With rev-vdW-DF2, we obtain for SiH2Br adsorbed on Si-terminated HfSi(210) (axes b < c < a) a shortest adsorbate-to-substrate Si–Hf bond distance of 2.61 angstrom, a shortest adsorbate-to-substrate H–Hf bond distance of 2.11 angstrom, a shortest adsorbate-to-substrate Br–Hf bond distance of 2.78 angstrom, a maximum Si–H bond distance in the adsorbate of 1.61 angstrom and a Si–Br bond distance in the adsorbate of 2.56 angstrom.